Relaxed structures from a DFT study of P on Al's site in In3AlAs4 (P-43m)

They can include metastable forms and reference structures, such as a clean host or a free molecule. Learned potentials proposed many of the starting structures, and made any amorphous part.

A periodic cell (Al5As24In18P, charge -1, atomic moments summing to 0.5 μB), relaxed in r2SCAN+rVV10 with forces of up to 0.12 eV/Å left:
48
Lattice="-5.9727 -5.9727 5.9727 -5.9727 5.9727 5.9727 -5.9727 0 -11.9455" pbc="T T T"
In -8.885 -0.098 -9.025
As -7.373 1.361 -7.42
P -11.912 -5.564 -6.004
In -8.905 -2.921 -5.997
Al -5.917 0.003 -5.97
In -8.974 2.911 -6.045
As -13.313 4.465 -4.582
As -10.473 -4.32 -4.463
As -7.358 -1.394 -4.531
As -10.52 1.41 -4.528
As -4.505 1.428 -4.52
In -5.961 -2.982 -2.973
In -8.966 -0.009 -2.986
In -12.032 2.907 -2.968
In -5.984 2.989 -3.002
In -11.991 -2.907 -2.901
In -2.937 -0.018 -2.944
As -10.539 4.501 -1.453
As -4.497 -1.473 -1.411
As -10.524 -1.379 -1.371
As -13.418 1.36 -1.382
As -7.402 1.434 -1.446
Al -5.95 -0.006 -0.063
In -8.958 -2.979 -0.002
In -8.961 2.986 -0.003
Al -11.973 -0.002 0.066
As -13.425 -1.47 1.416
As -7.397 -1.384 1.376
As -10.518 1.435 1.445
As -4.502 1.352 1.383
As -7.39 4.502 1.451
In -5.93 -2.911 2.908
In -14.991 -0.017 2.948
In -8.956 -0.009 2.984
In -5.901 2.897 2.955
As -7.45 -4.325 4.471
As -10.566 -1.392 4.532
As -4.528 -1.4 4.53
As -13.414 1.427 4.516
As -7.404 1.409 4.53
As -4.593 4.447 4.556
In -9.022 -2.92 5.997
Al -12.007 0.004 5.973
Al -5.975 -0.003 5.973
In -8.944 2.914 6.048
As -7.419 -1.404 7.414
As -10.551 1.365 7.42
In -9.028 -0.089 9.017
